## hydroxyl-covered monoclinic HfO2(001) with a bridging OH density of 7.6 × 10¹⁴ cm⁻², surface O atom (bonded to Mo of the adsorbate; 4.3 Å above the adsorbate-free surface's top heavy atom) beside reacted MoF6 (split into F5MoO (with O from the slab, on Hf) and F (on Hf)), at a coverage of 0.95/nm²
r2SCAN on r2SCAN+rVV10 geometries results
remark: other products may be lower; less sure, as electrons probably drifted into a level that the hole pulls down
QTAIM charge of O in the presence of the core hole, including the hole's charge: -0.43 e